[ωB97M-V/SMD//B3LYP-D4] the aqueous cleavage of the Si-O bond of Si(OH)3-OSiH3 (a cluster model of SiO2) by HF, 2 further explicit waters, etchant at 1 mol/L, associative path (remark: this method missed its lab check): Gibbs energy of activation at 25 °C taken as the largest increase from the reactants or any preceding minimum = 62.0 kJ/mol, log10(k_Eyring/s⁻¹) per bond at 25 °C with 1 mol/L etchant = 1.9, Eyring log(k2/M⁻¹ s⁻¹) per bond at 25 °C and infinite dilution = 1.9